Calculations on a (110)-oriented half-Heusler ScAuSn surface (ScAuSn-terminated, with ScAuSn beneath, from the bulk band edges) with DFT-HSE06 yield an IP of 4.31 eV.
With r2SCAN+rVV10 with HSE06 band edges, we obtain for the H_i defect in RbAgSe4 in #19 (in the growth that favours it most) a formation energy E_f of the defect with charge +1 for a Fermi level at the top of the valence band of 0.65 eV, a formation energy E_f of the defect with charge 0 for a Fermi level at the top of the valence band of 1.40 eV and a formation energy E_f of the defect with charge -1 for a Fermi level at the top of the valence band of 2.19 eV.
Calculations on a (103) slab of Hg-1212 (Ba2CaCu2HgO6) (O-terminated, with O and Ba beneath, from the bulk band edges) with DFT-HSE06 yield an IP of 4.85 eV.
With DFT-HSE06, we obtain for O on As's site next to O on As's site in zinc-blende AlAs in F-43m a total spin moment for q = +2 of 0 Bohr magnetons.
With r2SCAN on a learned potential's paths, we obtain for O vacancy (V_O) diffusion in M-type GdTaO4 (ion charge: -2, path: the easiest) a migration barrier of 0.64 eV.
With DFT-r2SCAN, we obtain for a self-trapped electron in IrV3O9 in #15 (remark: no self-trapped carrier was found) a polaron self-trapping energy of 0.00 eV.
Calculations on a (110)-oriented gamma-Li3PS4 surface (Li-terminated, with S, Li and S beneath, from the bulk band edges) with DFT-HSE06 yield an IP of 6.50 eV.
Calculations on a (110)-oriented LaY4In5 surface in #123 (LaY4In5-terminated, with LaY4In5 beneath) with DFT-r2SCAN yield a surface energy γ of 0.92 J/m2.